Simulation summary

Crystal; Case; Method; Remark; Result
a-InGaZnO₄ obtained at a quenching rate of 270 K ps⁻¹; "Ga atom (bonded to 4 O; 2.62 Å from the defect) at interstitial H (charge -1; as H on metal; nearest metals Ga at 1.7 Å, In at 2.3 Å, Ga at 2.5 Å, Ga at 2.6 Å and Zn at 3.1 Å)"; LAK on r²SCAN geometries; "such values missed their lab check; a learned potential made the glass; usually not the lowest form at this charge; the sign means little, as η is near 1"; quadrupole interaction constant C_Q of the ⁷¹Ga nucleus -15.0 MHz
AlMe3 adsorbed on α-cristobalite SiO2(101) with 4.9 NH2 per nm²; coverage 0.61 per nm², intact; rev-vdW-DF2//r²SCAN+rVV10; "not checked against measurements; the surface is metastable, as it has a lower form"; adsorption energy with respect to half a free trimethylaluminium dimer -0.92 eV
Zn-Si co-doped wurtzite Al₀.₆₇Sc₀.₃₃N with 2.08% Zn and 2.08% Si on the cation sites; cell and ions relaxed to zero stress, one Al₃₀Sc₁₆SiZnN₄₈ SQS cell, single ferroelectric domain; r²SCAN+rVV10; -; "frozen-ion piezoelectric constant e33 -0.53 C/m2; e33 (internal-strain contribution) 3.07 C/m2; frozen-ion elastic constant C33 366 GPa"
gas-phase reaction Si(CH3)3(NHSi(CH3)3) + SiH3OH → Si(CH3)3(OSiH3) + Si(CH3)3(NH2); "second reactant: a molecular model of a lone silanol, in its smallest model; surface modeled: silica"; ωB97X-D3(BJ); -; "reaction entropy change ΔS at 298 K and a pressure of 1 bar 29.7 J/(mol K); ΔZPE of reaction 1.3 kJ mol⁻¹"
Ru(0001) slab, initially bare, with F surface coverage of 11.9 atoms per square nanometre; surface area of 0.76 nm² per cell; rev-vdW-DF2//r²SCAN+rVV10; r2SCAN+rVV10 missed its lab check on level shifts; "work function Φ 7.36 eV; Δφ vs. the unmodified surface 2.13 eV"
stepped Si(001)-(2×1) (rebonded SB steps, otherwise clean); reaction H* + H* → H2(g) (recombinative desorption) at the two atoms of the upper terrace's last dimer (Si-H and Ge-H), A = 4.73 nm² per surface cell; RPBE//r²SCAN+rVV10; "not checked against measurements; a structure isn't fully relaxed; includes a rearrangement after desorption; its electronic state is in doubt; other bonds change too; the steps were kept buckled, though a level form with spins is lower in some methods"; E_des (product) -0.24 eV
one Ni atom on suspended single-layer 1H-WSe₂ containing one W vacancy; deposited from above, final relaxed position; r²SCAN+rVV10; -; "QTAIM charge of Ni 0.39 e; Hirshfeld magnetic moment of Ni 0.00 μB; M_tot 0 μB; nearest-neighbour Ni–Se distance 2.32 Å; nearest-neighbour Ni–W distance 2.86 Å"
GaN(0001) with an overlayer of HfO₂; "N atom (bonded to 3 Ga at 1.95 to 1.97 Å and 1 Hf at 2.29 Å; 0.9 Å into the GaN from the interface at the N face (000-1) of GaN) in a stack"; HSE06; one small model of the interface; ground-state IAO charge of N -0.88 e
aluminum-doped wurtzite Ga₀.₇₅Sc₀.₂₅N (16.7% of cation sites); σ = 0, single SQS configuration, Ga₂₈Sc₁₂Al₈N₄₈; HSE06; this method missed its lab check; computed band gap (counting any defect levels) 3.94 eV
Si-O bond scission in Si(OH)₃-OTi(OH)₃ (Ti silicate cluster model) by aqueous F⁻; microsolvated by 3 extra waters, 1 mol/L etchant, associative route; ωB97M-V/C-PCM//B3LYP-D4; "this method missed its lab check; the metal has fewer neighbors than in many solids, so may react far more easily than its film; the metal may hold too few waters; forms with a further bridge, which can be much lower, were left out"; "Δ‡G at 25 °C (greatest increase from the reactants or any preceding local minimum) 42.3 kJ mol⁻¹; decadic logarithm of the Eyring–Polanyi rate per bond in s⁻¹ at 25 °C with etchant at 1 mol dm⁻³ 5.4"
gaseous AlCl(NCO)⁻; singlet, anion of: chloro(isocyanato)aluminium; ωB97X-D3(BJ); -; "Hirshfeld atomic charge of Al -0.05 e; Hirshfeld atomic charge of Cl -0.42 e; Hirshfeld charge on the isocyanato ligand -0.53 e"
polar orthorhombic (Pca21) HfO2 with Si on 12.5% of the cation sites, with the dopants filling adjacent cation planes in turn, normal to the polar phase's a axis; stress-free, Hf28Si4O64 cell, single domain, axis 1 the long one and 3 along the polarization as counted from fluorite; r2SCAN; not checked against measurements; "piezoelectric tensor element e33 -1.12 C/m2; piezoelectric tensor element e31 -1.75 C/m2; piezoelectric tensor element e32 -1.22 C/m2; piezoelectric tensor element e15 -0.29 C/m2; piezoelectric tensor element e24 0.73 C/m2"